DFT results

Ga3In2S2 (space group R-3m) | PET-OMAD-S (machine-learned potential) (remark: without LO-TO splitting) | highest phonon wavenumber at q = 0 (without LO–TO splitting) 222 cm-1
SrZrAs2O8 (space group C2/m) | HSE06 (remark: without LO-TO splitting) | highest phonon wavenumber at q = 0 (without LO–TO splitting) 970 cm-1
ilmenite-type cadmium metagermanate | PBEsol (remark: without LO-TO splitting) | highest phonon wavenumber at q = 0 (without LO–TO splitting) 672 cm-1
O1-nickel(IV) oxide, -0.75% uniaxial strain along [1-100] | r2SCAN+D3(BJ) (remark: without LO-TO splitting) | highest phonon wavenumber at q = 0 (without LO–TO splitting) 682 cm-1
MgHg2Te3 (space group Imm2), at 2 GPa | PBEsol+D3(BJ) (remark: without LO-TO splitting) | highest phonon wavenumber at q = 0 (without LO–TO splitting) 285 cm-1
Rb₂K₂BeAsP (space group R3m, #160), -2% uniaxial strain along [11-20] | r2SCAN (remark: without LO-TO splitting) | highest phonon wavenumber at q = 0 (without LO–TO splitting) 838 cm-1
Zr₃SiC (space group Pm3̄m, #221) | PBEsol (remark: without LO-TO splitting) | highest phonon wavenumber at q = 0 (without LO–TO splitting) 604 cm-1
Nb₂Ni (space group I4/mcm, #140), +2.4% biaxial strain in the (100) plane, other dimensions held | PBEsol (remark: without LO-TO splitting) | highest phonon wavenumber at q = 0 (without LO–TO splitting) 281 cm-1
Bi2As2STe5 (space group R3m) | rVV10 (remark: without LO-TO splitting) | highest phonon wavenumber at q = 0 (without LO–TO splitting) 203 cm-1
Sc₂AgAl (space group P4/mmm, #123) | PBEsol (remark: without LO-TO splitting) | highest phonon wavenumber at q = 0 (without LO–TO splitting) 280 cm-1
CdMg3O4 (space group R-3m) | r2SCAN (remark: without LO-TO splitting) | highest phonon wavenumber at q = 0 (without LO–TO splitting) 640 cm-1
TiV2Mo (space group Fm-3m) | LDA (remark: without LO-TO splitting) | highest phonon wavenumber at q = 0 (without LO–TO splitting) 264 cm-1
Ta₄RhAu₃ (space group I4/mmm, #139) | r2SCAN (remark: without LO-TO splitting) | highest phonon wavenumber at q = 0 (without LO–TO splitting) 195 cm-1
TaO (space group R-3m), at 4 GPa | vdW-DF3-opt1 (remark: without LO-TO splitting) | highest phonon wavenumber at q = 0 (without LO–TO splitting) 354 cm-1
Ti₄ZnInN₂ (space group P6̄m2, #187) | PET-MAD-S 1.6 (machine-learned potential) (remark: without LO-TO splitting) | highest phonon wavenumber at q = 0 (without LO–TO splitting) 584 cm-1
FeAuF₆ (space group R3̄, #148) | HSE06 (remark: without LO-TO splitting) | highest phonon wavenumber at q = 0 (without LO–TO splitting) 586 cm-1
Mg₂Hg₂Se₃Te (space group P3m1, #156), +2% biaxial strain in the (0001) plane, other dimensions held | PBEsol (remark: without LO-TO splitting) | highest phonon wavenumber at q = 0 (without LO–TO splitting) 287 cm-1
TaNbCo₆Al₄ (space group I4/mmm, #139), -1.5% biaxial strain in the (001) plane | PBEsol (remark: without LO-TO splitting) | highest phonon wavenumber at q = 0 (without LO–TO splitting) 422 cm-1
AlB₂P₃ (space group P3m1, #156), at 8 GPa | PBEsol (remark: without LO-TO splitting) | highest phonon wavenumber at q = 0 (without LO–TO splitting) 775 cm-1
NiPtBi₂ (space group P3̄m1, #164) | SevenNet-0 (machine-learned potential) (remark: without LO-TO splitting) | highest phonon wavenumber at q = 0 (without LO–TO splitting) 162 cm-1
BaAu₂Ga₂ (space group I4/mmm, #139) | r2SCAN (remark: without LO-TO splitting) | highest phonon wavenumber at q = 0 (without LO–TO splitting) 162 cm-1
ScSbSe₃ (space group P2₁/m, #11), +1% uniaxial strain along [100] | r2SCAN+D3(BJ) (remark: without LO-TO splitting) | highest phonon wavenumber at q = 0 (without LO–TO splitting) 269 cm-1
In4LiI5 (space group R-3m) | PET-OMat-S (machine-learned potential) (remark: without LO-TO splitting) | highest phonon wavenumber at q = 0 (without LO–TO splitting) 204 cm-1
Cs₂LiAgThO₄ (space group Cm, #8), on the lattice of Rb2LiAgThO4 | HSE06 (remark: without LO-TO splitting) | highest phonon wavenumber at q = 0 (without LO–TO splitting) 624 cm-1